First-principles data

With PET-MAD-S 1.6 (machine-learned potential), we obtain for magnesium germanium nitride in P3m1, trigonal a formation energy of -0.5 eV per atom.